{"formula": "a-InGaZnO4 (cooling rate 270 K/ps)", "case": "Zn atom (bonded to 4 O; 3.56 Å from the defect) at an O vacancy (charge +2; the missing O was bonded to 1 In, 1 Ga and 1 Zn; nearest metals In at 2.6 Å, Zn at 2.7 Å, Zn at 2.8 Å, Ga at 2.9 Å and In at 3.1 Å)", "xc": "DFT-r2SCAN", "remark": "not checked against measurements; a learned potential made the glass; includes a lasting rearrangement of the glass; without the cell's charged background, about 0.2 eV higher per unit of positive charge; with the core hole its sign may differ", "initial-state ΔBE(Zn 1s) vs. the Zn mean in the defect-free film [eV]": 0.01, "defect-induced initial-state shift in the Zn 1s binding energy of the same atom [eV]": 0.07}